Computed values

Q: What does HSE06 hybrid DFT give for SnSi2O6 (C222)?
A: The volumetric mass density is 3.094 g/cc, the ⟨dNN⟩ is 1.643 Å, the a is 5.177 Å, the length of lattice vector b is 9.572 Å, the c lattice constant is 5.868 Å and the avg. distance from Si to its 4 NNs is 1.609 Å.

Q: What does r2SCAN meta-GGA give for AlGa3Se2S2Te2 (P1, No. 1)?
A: The volumetric mass density is 4.317 g/cc, the ⟨dNN⟩ is 2.383 Å, the a is 7.196 Å, the length of lattice vector b is 7.215 Å, the c lattice constant is 7.237 Å and the avg. distance from Ga to its 4 NNs is 2.444 Å.

Task: estimate the GGA-PBEsol result for Co3IrIn8 (P422, No. 89).
Answer: volumetric mass density 9.591 g/cc, ⟨dNN⟩ 2.658 Å, a 6.289 Å, c lattice constant 5.636 Å, avg. distance from Ir to its 10 NNs 2.745 Å and avg. distance from Co to its 10 NNs 2.701 Å

Task: estimate the r2SCAN meta-GGA result for Fe4PdPtNi10 (P2/m).
Answer: volumetric mass density 10.02 g/cc, ⟨dNN⟩ 2.470 Å, a 5.086 Å, length of lattice vector b 3.570 Å, c lattice constant 10.14 Å and β (conventional cell) 90.19 deg

Task: estimate the HSE06 hybrid DFT result for Cu4Cd2Si2Te3S5 (Pm, No. 6).
Answer: volumetric mass density 4.976 g/cc, ⟨dNN⟩ 2.321 Å, a 6.657 Å, length of lattice vector b 7.994 Å, c lattice constant 6.761 Å and β (conventional cell) 90.22 deg

Task: estimate the r2SCAN meta-GGA result for MnBe3Se4 (P-43m, No. 215) (remark: not the ground state).
Answer: volumetric mass density 4.301 g/cc, ⟨dNN⟩ 2.298 Å, a 5.356 Å, avg. distance from Be to its 4 NNs 2.275 Å and avg. distance from Mn to its 4 NNs 2.465 Å

Q: What does HSE06 hybrid DFT give for Sr2MgV2O8 (R-3m)?
A: The volumetric mass density is 4.078 g/cc, the ⟨dNN⟩ is 1.828 Å, the a is 5.639 Å, the c lattice constant is 19.05 Å, the avg. distance from Sr to its 6 NNs is 2.631 Å and the avg. distance from Mg to its 6 NNs is 2.361 Å.

Q: What does HSE06 hybrid DFT give for Ba3SrN2FBr (Pm, No. 6)?
A: The volumetric mass density is 5.224 g/cc, the ⟨dNN⟩ is 2.782 Å, the a is 6.945 Å, the length of lattice vector b is 3.997 Å, the c lattice constant is 14.53 Å and the β (conventional cell) is 99.12 deg.

Task: estimate the HSE06 hybrid DFT result for K5CuBi2 (R-3m).
Answer: volumetric mass density 3.666 g/cc, ⟨dNN⟩ 3.244 Å, a 6.065 Å, c lattice constant 28.88 Å and avg. distance from K to its 8 NNs 3.783 Å

Task: estimate the r2SCAN+D3(BJ) result for TaMoW2Se8 (Pmm2, No. 25).
Answer: volumetric mass density 8.464 g/cc, ⟨dNN⟩ 2.537 Å, a 3.341 Å, length of lattice vector b 12.95 Å, c lattice constant 5.789 Å and avg. distance from W to its 6 NNs 2.537 Å

Task: estimate the r2SCAN meta-GGA result for Ca2ZrSnP3N (Pm, No. 6).
Answer: volumetric mass density 4.049 g/cc, ⟨dNN⟩ 2.485 Å, a 6.901 Å, length of lattice vector b 3.650 Å, c lattice constant 6.951 Å and β (conventional cell) 111.6 deg

Q: What does r2SCAN meta-GGA give for Mg3InLa2PtLi (Cm, No. 8)?
A: The volumetric mass density is 5.687 g/cc, the ⟨dNN⟩ is 2.826 Å, the a is 9.141 Å, the length of lattice vector b is 16.41 Å, the c lattice constant is 5.673 Å and the β (conventional cell) is 113.6 deg.